Computed values

* hexagonal BaSr$_{2}$Ag$_{6}$ [P6/mmm, no. 191]: optPBE-vdW density of states within about 0.4 eV of the Fermi energy 0.404 states/eV per atom
* hexagonal Nb$_{7}$C$_{3}$N$_{4}$ [P-6m2, no. 187]: WC density of states within about 0.4 eV of the Fermi energy 0.462 states/eV per atom
* Ta$_{4}$WSe$_{10}$, substitutional Nb on the Ta site (site 4 of 4) in a sheet, sublattice concentration 1/8: HISS density of states within about 0.4 eV of the Fermi energy 0.226 states/eV per atom
* C15 TiCr$_{2}$, substitutional Ir on the Cr site, sublattice concentration 1/16: r²SCAN density of states within about 0.4 eV of the Fermi energy 0.636 states/eV per atom